First-principles data

formula; symmetry; method; shear elastic modulus [GPa]; elastic modulus [GPa]
BaAg2Al3; P6/mmm; r²SCAN; 41; 102
Gd3LuPa4O16; P-4m2; r²SCAN; 85; 225
trigonal Ir₉Pt₁₂Cu₂Zn₄; P3̄1m, no. 162; LDA; 117; 309
orthorhombic Mn₈Si; Fmm2, no. 42; r²SCAN; 58; 141